- GaPt₂Y, (101̄0)-oriented slab, about 11 Å thick (on the ordered crystal's own axes), with Ni for the outermost Pt: WC calculated energy gap 0.00 eV
- HgCdBeS₃(112̄0) surface (space group P3m1, No. 156), 3.9 Å film: HSE06 calculated energy gap 3.26 eV
- OsTe₂ (osmium ditelluride), (010)-oriented slab, about 13 Å thick, with S for the outermost Te: HSE06 calculated energy gap 0.00 eV
- ZnRh, (110)-oriented slab, about 10 Å thick: HSE06 calculated energy gap 0.00 eV
- SnSrF₆(001) surface (space group Fm3̄m, No. 225), 13.1 Å film: LDA calculated energy gap 5.03 eV
- ReSc₆O₁₂(101̄1) surface (space group R3̄, No. 148), 11.7 Å film: HISS calculated energy gap 2.70 eV
- Sn₂SrSe₃ (space group Pmc2₁, No. 26): HISS calculated energy gap 0.86 eV
- Sr6MgAg (space group I4/mmm): HSE06 calculated energy gap 0.00 eV
- CaBaLi₂P₂(112̄0) surface (space group P3̄m1, No. 164), 8.8 Å film: sX-LDA calculated energy gap 1.24 eV
- Mg3Pt2PdGa3 (space group P-62m), (10-10) surface, 12.0 Å film: r2SCAN+D3(BJ)-ATM calculated energy gap 0.00 eV
- Sc₅S₂(001) surface (space group C2/c, No. 15), 15.5 Å film: HSE12s calculated energy gap 0.00 eV
- CuAgIr₄ (space group Amm2, No. 38): vdW-DF-cx calculated energy gap 0.00 eV
- GaZnAu₄Sc₂(112̄0) surface (space group R3̄m, No. 166), 11.5 Å film: r2SCAN calculated energy gap 0.00 eV
- PtPd5Ag4 (space group P4/mmm): OFR2 calculated energy gap 0.00 eV
- Al₂GaNi₄Y(112̄0) surface (space group R3̄m, No. 166), 4.0 Å film: HSE06 calculated energy gap 0.00 eV
- Sr₂NH (strontium nitride hydride) (space group Fd3̄m, No. 227): HSE06 calculated energy gap 2.54 eV